Calculated properties

| Crystal | Space group | Theory | Result |
|---|---|---|---|
| C17H15ClO2 | P2_1, No. 4 | r2SCAN+rVV10 shifted to the HSE06 gap | RI (long-wavelength limit) 1.93; optical permittivity ε_opt 3.72; real part of the complex refractive index at 589 nm 2.11; birefringence in the long-wavelength limit 0.631; Δn(589 nm) 0.973; direct absorption edge (α = 1 μm⁻¹) 2.76 eV |
| CaAu2Si | Cmcm, No. 63 | DFT-r2SCAN | density of states at the Fermi level with spin-orbit coupling 0.28 per eV per atom |
| NiTeSe4 | C2/m | DFT-r2SCAN | magnon energy bandwidth 169 meV |
| AuZnIn | F-43m, No. 216 | DFT-r2SCAN | Au 5d partial density of states at the Fermi level per eV per Au atom 0.072; Zn 3d partial density of states at the Fermi level per eV per Zn atom 0.007; In 5s partial density of states at the Fermi level per eV per In atom 0.092; In 5p partial density of states at the Fermi level per eV per In atom 0.54 |